Relaxed structures from a DFT study of an O vacancy near the interface of Al2O3 on In-terminated InP(001)

They can include metastable forms and reference structures, such as a clean host or a free molecule. Learned potentials proposed many of the starting structures, and made any amorphous part.

A periodic cell (Al116H4In112O195P96), relaxed in HSE06:
523
Lattice="11.8136 11.8136 0 -11.8136 11.8136 0 0.3338 0.4991 31.6408" pbc="T T T"
In -5.365 5.701 0.029
In -5.375 17.532 0.016
O -3.94 10.81 0.114
O 7.861 10.82 0.094
In -11.312 11.946 0.086
In 0.517 11.944 0.08
In -2.825 14.872 0.146
In -2.829 3.069 0.184
In 2.737 3.33 0.239
In -0.32 6.311 0.173
In 2.763 15.126 0.229
In -0.332 18.142 0.191
In -5.734 11.836 0.447
In 6.066 11.852 0.414
In -2.887 9.217 0.911
In 8.909 9.233 0.91
In -8.883 9.103 0.999
In 2.939 9.101 0.988
P 4.514 4.754 1.557
P 4.519 16.562 1.565
P -1.524 4.665 1.712
P -4.395 13.592 1.7
P 7.406 13.586 1.706
P -1.529 16.468 1.696
P 1.533 1.722 1.825
P 1.362 7.429 1.842
P -4.495 7.483 1.783
P 7.311 7.488 1.777
P 1.544 13.533 1.819
P -1.177 10.774 1.862
P 10.624 10.779 1.867
P 1.356 19.245 1.854
P 4.551 10.648 2.036
P -7.27 10.644 2.052
In -5.916 15.089 3.141
In 0.006 3.208 3.197
In 3.06 6.085 3.217
In -2.846 12.127 3.202
In 8.958 12.128 3.215
In 0.011 15.022 3.179
In 5.896 15.086 3.154
In 3.061 17.896 3.218
In -2.964 6.102 3.272
In 0.046 9.119 3.318
In -2.966 17.914 3.254
In 0.037 20.938 3.323
In -5.838 8.996 3.37
In 5.973 9.003 3.364
In -8.845 12.159 3.387
In 2.975 12.153 3.38
P 1.539 4.643 4.687
P -4.439 4.651 4.742
P -1.455 7.601 4.721
P -4.32 10.587 4.68
P 7.489 10.584 4.688
P -7.284 13.612 4.74
P -1.45 13.607 4.735
P 4.526 13.604 4.747
P -4.44 16.468 4.729
P 1.536 16.452 4.681
P -1.465 19.413 4.714
P -1.455 1.79 4.751
P -7.401 7.599 4.779
P 4.415 7.601 4.774
P -10.274 10.581 4.791
P 1.549 10.576 4.785
In 0.02 0.271 6.196
In -2.937 3.222 6.232
In 2.999 3.213 6.216
In -5.878 6.144 6.224
In 0.071 6.146 6.17
In 5.939 6.144 6.217
In -2.893 9.114 6.199
In 8.915 9.106 6.202
In -5.822 12.061 6.164
In 0.024 12.087 6.176
In 5.989 12.057 6.173
In -2.936 15.036 6.215
In 2.991 15.02 6.213
In 0.063 17.956 6.157
In -8.822 9.117 6.264
In 2.999 9.117 6.264
P 1.516 1.733 7.675
P -1.427 4.7 7.669
P 4.465 4.686 7.694
P 1.507 7.632 7.689
P 7.416 7.645 7.67
P -4.397 7.654 7.663
P -7.319 10.614 7.669
P -1.431 10.605 7.663
P 4.499 10.608 7.68
P 10.372 10.594 7.676
P -4.386 13.538 7.682
P 1.505 13.542 7.671
P 7.423 13.534 7.696
P -1.432 16.513 7.657
P 4.453 16.494 7.692
P 1.492 19.441 7.682
In 0.04 3.215 9.148
In -2.898 6.194 9.132
In -5.867 9.128 9.149
In 0.032 9.133 9.144
In -8.817 12.074 9.148
In 2.987 12.071 9.142
In 0.021 15.02 9.141
In -2.901 17.991 9.135
In 2.976 17.971 9.147
In 3 6.169 9.156
In 5.949 9.117 9.161
In -2.897 12.074 9.15
In 8.906 12.064 9.165
In -5.861 15.026 9.152
In 5.942 15.026 9.154
In 0.017 20.924 9.154
P -1.427 1.733 10.632
P -4.388 4.722 10.595
P 1.502 4.717 10.615
P -7.35 7.629 10.601
P 4.486 7.625 10.637
P -1.436 7.665 10.623
P -10.33 10.608 10.612
P -4.378 10.598 10.608
P 1.501 10.607 10.625
P 7.424 10.589 10.634
P -7.342 13.557 10.616
P -1.446 13.56 10.641
P 4.443 13.565 10.614
P -4.372 16.516 10.611
P 1.483 16.512 10.612
P -1.449 19.452 10.645
In 2.94 20.898 12.033
In 2.987 3.24 12.057
In -2.887 3.269 12.057
In -5.85 6.192 12.097
In 0.054 6.21 12.105
In 5.994 6.17 12.123
In -2.926 9.122 12.099
In 2.957 9.085 12.066
In 8.878 9.104 12.12
In -5.819 12.108 12.072
In 0.029 12.084 12.125
In 5.943 12.101 12.064
In 11.838 12.064 12.14
In -2.924 15.049 12.118
In 2.963 15.05 12.076
In 0.011 17.951 12.122
P -7.336 10.553 13.405
P 1.503 1.805 13.545
P 4.501 4.665 13.544
P 4.456 10.572 13.469
P 7.401 13.645 13.489
P 4.457 16.52 13.54
P -1.442 4.751 13.561
P -4.367 7.634 13.598
P 1.513 7.663 13.626
P -1.482 10.611 13.571
P 10.314 10.587 13.611
P -4.408 13.608 13.598
P 1.477 13.63 13.578
P -1.454 16.495 13.64
P 1.48 19.455 13.571
P 7.464 7.619 13.655
In -8.733 12.087 14.822
In 3.01 12.088 14.886
In 0.048 3.328 15.042
In 3.045 6.133 15.01
In -5.856 9.205 14.956
In 5.946 9.188 14.992
In 8.818 12.169 14.98
In 5.933 15.07 15.025
In 2.974 17.966 15.008
In -2.838 6.217 15.133
In -0.11 9.065 15.078
In -2.918 12.129 15.056
In -5.966 14.99 15.131
In -0.108 20.799 15.07
In -0.009 15.034 15.168
In -2.897 17.926 15.195
P 1.474 22.481 16.176
P 1.389 10.769 16.338
P 7.221 10.843 16.449
P 4.593 13.39 16.397
P 10.3 13.688 16.422
P 4.561 19.428 16.428
P 1.814 4.464 16.502
P 4.563 7.62 16.476
P -4.541 10.772 16.459
P -7.255 13.252 16.507
P -4.413 16.383 16.631
P 7.432 16.469 16.576
P 1.515 16.583 16.572
P -1.289 7.497 16.698
P -1.408 13.458 16.654
P -1.449 19.376 16.769
In -2.995 9.106 17.501
In 2.906 9.164 17.486
In 2.906 20.917 17.48
In 11.763 12.049 17.613
In 2.99 14.821 17.626
In 8.837 9.431 17.718
In -5.525 6.459 17.933
In 6.346 6.457 17.935
In -9.064 14.209 17.967
In -3.002 14.775 18.144
In 8.817 14.901 18.11
In 0.359 12.239 18.193
In 6.035 12.293 18.342
O 1.489 7.868 18.367
In -5.773 12.124 18.431
In 0.346 18.083 18.369
O 1.36 19.878 18.436
In 1.3 5.853 18.475
O 10.352 10.886 18.498
O -4.542 8.115 18.573
O 7.312 8.1 18.584
O 1.46 13.913 18.764
O 7.788 13.282 19.077
O 4.407 15.086 19.137
O -4.077 13.202 19.15
O -7.513 15.042 19.176
H -2.16 4.024 19.289
O -9.083 10.127 19.325
O 2.442 10.171 19.312
H -2.282 15.847 19.294
O -3.196 10.207 19.351
O 8.146 10.323 19.599
O 3.169 5.899 19.706
O 4.377 12.383 19.738
O 3.379 17.784 19.657
Al 1.203 8.858 19.786
O -6.162 10.256 19.83
O -7.524 12.471 19.78
Al 6.867 9.162 19.948
Al -4.673 9.278 19.905
O 5.266 9.834 19.889
O 0.593 16.519 19.875
O -5.926 17.627 19.919
O 6.055 17.603 19.935
Al 1.323 20.899 19.859
O 0.651 4.488 19.971
Al 4.474 4.743 19.971
O -0.479 9.296 20.003
Al 4.58 16.598 19.977
O -0.31 11.769 20.087
Al 9.867 10.611 20.211
Al 1.056 14.828 20.21
Al 1.113 2.813 20.267
Al -1.74 10.627 20.325
Al 3.832 10.739 20.298
Al -7.815 10.819 20.353
O -0.133 21.642 20.476
O -0.137 18.949 20.642
Al 4.355 13.995 20.705
O 0.066 7.005 20.773
Al -7.452 14.002 20.786
Al 7.969 13.214 20.874
O -0.384 2.25 20.989
Al -3.875 13.199 20.956
O -0.434 14.299 20.999
O 2.307 8.343 21.108
O 6.24 13.945 21.079
O -5.594 13.975 21.146
Al 3.067 18.595 21.129
O 2.273 20.127 21.149
Al 2.998 6.778 21.216
O 2.55 14.772 21.185
O 2.535 2.804 21.296
O 9.721 12.139 21.273
O -2.311 12.251 21.33
Al 0.407 5.475 21.414
O 7.071 8.097 21.403
O -4.68 8.201 21.368
Al 0.355 17.439 21.354
Al 6.101 6.613 21.527
Al -5.634 6.678 21.506
Al -0.878 8.328 21.54
O -2.32 21.256 21.519
O 8.55 14.8 21.619
O -7.168 15.792 21.579
O 4.743 15.785 21.56
O -2.287 9.557 21.65
O -3.303 14.849 21.704
Al -0.815 20.282 21.651
Al -0.466 12.605 21.762
Al -1.566 3.206 22.048
O -8.637 10.605 22.019
O 3.093 10.668 21.998
O -4.531 11.93 22.146
O 7.384 11.974 22.091
Al -1.573 15.09 22.135
Al -5.087 15.419 22.146
Al 6.619 15.457 22.085
O 2.045 17.468 22.101
O 4.521 18.684 22.128
O 2.063 5.574 22.177
O 4.463 6.808 22.16
Al 11.29 12.652 22.209
O 4.265 12.978 22.305
O -0.939 4.826 22.371
O -7.553 12.916 22.388
O -0.939 16.744 22.367
O 1.202 12.738 22.534
O -4.943 17.18 22.535
O 6.897 17.211 22.521
Al 3.035 4.025 22.616
O -2.003 7.35 22.618
Al 2.124 9.26 22.64
Al 2.999 15.884 22.567
Al -3.408 20.294 22.638
Al -3.392 8.548 22.683
O 0.31 9.072 22.688
O -10.599 12.62 22.689
Al 5.96 12.852 22.743
O -1.938 19.232 22.725
Al 2.166 21.032 22.677
Al -5.876 12.835 22.844
O 0.372 20.78 22.916
Al 8.914 11.435 23.028
Al -2.874 11.479 23.003
Al 2.824 12.167 22.965
Al -8.952 12.043 23.076
O -0.985 11.47 23.209
O -0.909 2.217 23.399
O 10.786 11.382 23.39
O -0.883 14.148 23.466
O 6.497 14.445 23.52
Al -1.618 5.98 23.628
O -5.333 14.438 23.591
Al -1.596 17.829 23.683
O 1.57 3.679 23.802
O 2.838 8.068 23.786
O 8.478 9.902 23.815
O 1.573 15.529 23.757
O 4.107 16.541 23.836
O 2.923 19.91 23.827
O 4.098 4.695 23.903
O -3.318 9.954 23.872
Al 0.973 13.851 23.945
Al 3.753 6.514 23.993
O -4.256 7.671 24.021
Al -0.07 10.226 23.994
Al 3.799 18.347 23.954
O -4.257 19.454 24.026
Al 1.156 1.987 24.081
Al -0.002 22.009 24.131
Al -4.618 5.971 24.224
O -3.02 12.887 24.163
O 8.79 12.866 24.153
Al -4.602 17.763 24.227
O 1.746 10.3 24.27
O 1.845 22.165 24.312
O -2.929 5.16 24.436
O -2.917 16.95 24.43
O 6.129 12.197 24.52
O 2.752 13.05 24.517
O -0.155 6.315 24.585
O -5.692 12.203 24.616
O -9.012 13.033 24.597
O -0.123 18.126 24.636
Al -4.514 13.504 24.819
Al 7.283 13.514 24.764
Al 1.125 5.073 24.887
O 5.241 6.787 24.89
Al 1.157 16.884 24.882
O 5.275 18.59 24.885
Al -1.574 13.446 25.11
Al 10.226 13.411 25.133
Al -3.677 8.931 25.296
Al 2.354 8.935 25.256
Al 8.139 8.898 25.275
Al 2.422 20.755 25.293
O 0.211 1.418 25.438
O 2.557 5.92 25.4
O -0.862 9.548 25.415
O 0.21 13.221 25.407
Al -6.816 16.39 25.416
Al 4.972 16.413 25.39
O 6.729 16.54 25.398
O -5.069 16.553 25.425
O 2.6 17.723 25.391
O -0.842 21.341 25.505
O -5.489 9.531 25.604
O 6.319 9.537 25.572
O -2.396 19.353 25.748
O -2.414 7.567 25.76
Al -3.36 4.105 25.896
Al -0.499 7.746 25.874
Al -3.34 15.921 25.917
Al -0.465 19.541 25.895
O -1.652 3.295 25.965
Al 6.04 11.223 26.017
Al 3.649 13.223 26.04
O -1.645 15.122 26.005
Al -6.421 8.117 26.07
Al 5.366 8.137 26.051
Al -5.749 11.209 26.095
Al -8.117 13.21 26.13
O 4.553 14.802 26.116
O 7.784 14.275 26.211
O -7.228 14.784 26.161
O -4.023 14.289 26.252
O 1.198 8.281 26.386
O 3.687 8.718 26.367
O 1.241 20.1 26.391
O 3.73 20.524 26.415
O 0.991 4.257 26.468
O -2.117 12.271 26.512
O 9.695 12.254 26.508
O 1.014 16.074 26.465
O 4.539 11.825 26.694
O -7.259 11.798 26.777
O -3.258 9.708 26.897
O 8.553 9.684 26.882
Al -1.58 10.508 26.887
Al 10.222 10.492 26.929
Al 0.716 0.972 27.039
O 4.457 5.321 27.039
Al 0.72 12.774 26.992
O 4.471 17.14 27.041
Al 2.579 5.069 27.16
O -0.757 6.514 27.199
Al -2.522 6.627 27.244
O 0.221 11.161 27.241
Al 2.591 16.882 27.159
O -0.742 18.346 27.234
Al -2.507 18.444 27.25
Al -0.46 3.584 27.253
O -5.28 7.427 27.275
O 6.52 7.448 27.259
O -9.452 13.244 27.331
O 2.359 13.245 27.291
Al -0.424 15.389 27.258
O 0.224 22.984 27.268
O -3.199 5.027 27.436
O -4.898 12.072 27.437
O 6.899 12.061 27.378
O -3.199 16.854 27.449
Al -3.414 13.1 27.615
Al 8.379 13.081 27.585
Al 2.564 8.067 27.756
Al 2.581 19.876 27.786
Al 4.787 15.447 27.884
Al -7.033 15.457 27.914
O -0.323 1.992 28.06
O 1.893 6.408 28.12
O -0.293 13.792 28.053
O 1.902 18.219 28.127
Al 7.622 8.842 28.245
Al 5.518 6.325 28.286
Al -4.172 8.848 28.262
Al 5.526 18.125 28.305
O 3.039 3.782 28.384
O -1.024 9.421 28.42
O 3.05 15.589 28.374
Al 5.359 12.149 28.505
O -1.03 21.248 28.453
Al 0.238 6.125 28.565
O 4.119 7.538 28.558
O -5.737 9.665 28.645
O 6.063 9.683 28.625
Al -6.446 12.165 28.558
O -6.958 13.881 28.634
O 4.861 13.869 28.598
Al 0.252 17.933 28.591
O 4.125 19.334 28.597
O -2.989 7.464 28.666
O 8.534 14.478 28.733
O -5.688 16.442 28.66
O 6.134 16.422 28.655
O -2.996 19.279 28.663
O -0.179 4.424 28.829
Al 0.388 10.358 28.773
O -3.296 14.495 28.771
O -0.154 16.229 28.834
Al 0.385 22.183 28.803
O 1.975 9.512 28.855
Al 3.044 13.721 28.922
Al -3.961 16.072 28.923
Al 7.859 16.052 28.917
O 1.977 21.333 28.871
O 9.178 12.116 29.04
Al -8.775 13.736 28.968
O -2.616 12.138 29.066
O 3.667 11.927 29.299
O -8.145 11.946 29.355
Al -1.15 13.023 29.431
Al 10.617 13.039 29.435
Al -6.653 8.543 29.594
Al 5.149 8.554 29.569
Al -1.818 8.397 29.677
O 8.442 9.532 29.749
Al -1.836 20.209 29.686
O -0.357 7.108 29.816
O -3.346 9.542 29.755
O -0.359 18.919 29.834
O 6.089 7.093 29.944
O -0.027 11.695 29.909
O -0.055 23.532 29.92
O -5.711 7.079 29.962
Al -8.805 10.5 29.977
Al 3.005 10.498 29.958
Al -3.789 11.204 29.997
Al 8.003 11.193 29.981
O -5.386 12.026 30.039
O 6.418 12.033 30.004
O 1.727 13.944 30.137
O 1.698 2.144 30.15
Al 0.535 3.489 30.187
Al 0.568 15.291 30.187
O -3.713 4.813 30.629
O -3.716 16.649 30.632
O -0.946 2.496 30.734
O -7.656 9.377 30.726
O 4.152 9.375 30.712
O -0.914 14.295 30.732
H -7.586 14.846 30.848
H 4.277 14.823 30.869
O 1.255 4.734 31.204
O 1.287 16.532 31.203
O -1.454 8.441 31.429
O -9.718 10.839 31.432
O 2.118 10.848 31.425
O -1.47 20.263 31.435
